Calculated properties

Ir(111) with no preadsorbed species, band of the Ir-Si stretch of Si bonded to three C and Ir (mixed with the skeletal bend at Si bonded to three C and Ir; one mode per cell) at the reacting site after the step SiHMe3 → SiMe3* + H*, 1.0 nm² cell by DFT-PBEsol (remark: not checked against measurements; the product may have lower forms) -> IR intensity per cell with the field normal to the surface 11 km/mol